Calculated properties

RPBE run on Rh self-diffusion along the coincidence interface of Rh(111) with N-terminated wurtzite AlN(000-1), commensurate 4:3 interface supercell, rotated 30°, AlN strained -0.1%/-0.1% (remark: the same calculation in r2SCAN missed its lab check; an idealized interface) finished: formation energy of the Rh vacancy = 0.36 eV